{"compound": "strontium digallide", "space_group": "P6/mmm, no. 191", "method": "DFT (r2SCAN)", "field gradient Vzz (Sr) [×10²¹ V/m²]": -0.75, "field gradient's asymmetry (Sr)": 0.00, "quadrupole coupling size (Sr) [MHz]": 5.55, "highest NQR line (Sr) [MHz]": 0.925, "field gradient Vzz (Ga) [×10²¹ V/m²]": 3.88, "field gradient's asymmetry (Ga)": 0.00}
{"compound": "scandium titanium vanadium oxide (ScTiV2O6)", "space_group": "R3, no. 146", "method": "r²SCAN+U", "hole mass (in the ab plane) [m_e]": 19}
{"compound": "Mn3PdN antiperovskite", "method": "DFT (r2SCAN)", "bulk modulus [GPa]": 136}
{"compound": "TiNi2Pd3 intermetallic", "space_group": "Cmmm, no. 65", "method": "DFT (r2SCAN)", "remark": "metallic, and in good metals electrons carry most of the heat", "bulk over shear modulus": 2.37, "longitudinal sound speed [km/s]": 5.44, "transverse sound speed [km/s]": 2.83, "mean sound speed [km/s]": 3.16, "Debye temperature [K]": 396, "minimum lattice thermal conductivity [W/(m K)]": 1.1}
{"compound": "barium manganese niobium oxide (Ba2MnNbO6)", "space_group": "C2/c, no. 15", "method": "r²SCAN+U", "volume [Å³/atom]": 13}
{"compound": "palladium platinum germanide (Pd6PtGe2)", "space_group": "R-3m, no. 166", "method": "DFT (r2SCAN)", "interband ε2 (0.5 eV)": 73, "interband ε2 (0.75 eV)": 62, "interband ε2 (1 eV)": 36, "interband ε2 (1.25 eV)": 33, "interband ε2 (1.5 eV)": 30, "interband ε2 (2 eV)": 21}
{"compound": "NaSr4Sb3O12", "space_group": "P21/c, no. 14", "method": "DFT (r2SCAN)", "elastic constant (C11) [GPa]": 215, "elastic constant (C12) [GPa]": 77.6, "elastic constant (C13) [GPa]": 77.5, "elastic constant (C22) [GPa]": 221, "elastic constant (C23) [GPa]": 80.3, "elastic constant (C33) [GPa]": 215}
{"compound": "Ag2Cr2SiS6", "space_group": "C2/m", "method": "DFT (r2SCAN)", "electron density of states mass [m_e]": 3.4, "effective density of conduction states at 300 K [per cm³]": 1.6e+20, "distance to the next conduction band of its spin [eV]": 0.06, "hole mass [m_e]": 1.3, "hole density of states mass [m_e]": 2.3, "effective density of valence states at 300 K [per cm³]": 8.9e+19}
{"compound": "potassium thorium sulfide (K2ThS3)", "space_group": "C2/m, no. 12", "method": "r²SCAN+rVV10", "mean electron mass [m_e]": 0.95}
{"compound": "Zr6CuAl2 intermetallic", "space_group": "P-62m, no. 189", "method": "DFT (r2SCAN)", "interband ε2 (0.5 eV)": 45, "interband ε2 (0.75 eV)": 30, "interband ε2 (1 eV)": 19, "interband ε2 (1.25 eV)": 22, "interband ε2 (1.5 eV)": 26, "interband ε2 (2 eV)": 24}
{"compound": "CaAlSiH", "space_group": "P3m1", "method": "hybrid DFT (HSE06)", "calculated least direct gap [eV]": 1.69, "calculated band gap with spin-orbit coupling [eV]": 0.89}
{"compound": "C3H4FeO5", "space_group": "Pc, no. 7", "method": "r²SCAN+U+rVV10", "effective density of valence states at 300 K [per cm³]": 2.5e+21, "distance to the next valence band of its spin [eV]": 0.02}
{"compound": "Te2O3F2", "space_group": "P-1, no. 2", "method": "r²SCAN+rVV10", "elastic constant (C24) [GPa]": -0.1, "elastic constant (C25) [GPa]": -5.2, "elastic constant (C26) [GPa]": -0.4, "elastic constant (C34) [GPa]": 8.3, "elastic constant (C35) [GPa]": -5.7, "elastic constant (C36) [GPa]": 2.0}
{"compound": "La5BiSe4", "space_group": "Immm", "method": "r²SCAN+rVV10", "electrons per atom (filled shells, La 5d)": 2.1, "electrons per atom (filled shells, La 4f)": 0.2, "band centre from the Fermi level (filled shells, La 4f) [eV]": -2.14, "electrons per atom (filled shells, Bi 6s)": 1.5, "band centre from the Fermi level (filled shells, Bi 6s) [eV]": -11.00, "electrons per atom (filled shells, Bi 6p)": 3.6}
{"compound": "yttrium scandium germanide (Y2Sc3Ge4)", "space_group": "Pnma, no. 62", "method": "DFT (r2SCAN)", "calculated band gap [eV]": 0.0}
{"compound": "Cs2K2ZnSb2", "space_group": "R-3m", "method": "r²SCAN+rVV10", "electron mass (in the ab plane) [m_e]": 0.28, "electron mass (along c) [m_e]": 0.30}
{"compound": "yttrium hypocarbide", "space_group": "P63/mmc, no. 194", "method": "DFT (r2SCAN)", "energy of formation [eV/atom]": -0.4}
{"compound": "LaMnN3", "space_group": "C2/m", "method": "DFT (r2SCAN)", "nearest neighbours (N–N) [Å]": 1.25, "nearest neighbours (Mn–N) [Å]": 1.87, "nearest neighbours (La–N) [Å]": 2.51}
{"compound": "Sr3Mg7Ga4", "space_group": "C2/m", "method": "DFT (r2SCAN)", "elastic constant (C46) [GPa]": -0.5}
{"compound": "AgCuF3", "space_group": "Pbam", "method": "r²SCAN+U", "volume [Å³/atom]": 12}
{"compound": "C4H18B2P2", "space_group": "P21/c, no. 14", "method": "r²SCAN+rVV10", "electron mass (along b) [m_e]": 0.93, "electron mass (at 22° from the normal to the bc plane) [m_e]": 1.2, "electron mass (at 2° from [10−1]) [m_e]": 3.8}
{"compound": "titanium nickel palladium arsenide (Ti3Ni3PdAs4)", "space_group": "Pm, no. 6", "method": "DFT (r2SCAN)", "plasma frequency [eV]": 1.03, "rms Fermi velocity [×10⁵ m/s]": 1.72, "resistivity times mean free path [×10⁻¹⁶ Ω m²]": 85.5, "lowest plasma frequency [eV]": 0.84, "highest plasma frequency [eV]": 1.13, "resistivity times mean free path along best axis [×10⁻¹⁶ Ω m²]": 65.7}
{"compound": "BiGeSbO6", "space_group": "P312, no. 149", "method": "DFT (r2SCAN)", "hole mass (in the ab plane) [m_e]": 0.80, "hole mass (along c) [m_e]": 0.49}
{"compound": "Co2TiIn", "space_group": "P4/mmm", "method": "DFT (r2SCAN)", "permittivity at 633 nm (ε1)": 16, "permittivity at 633 nm (ε2)": 26}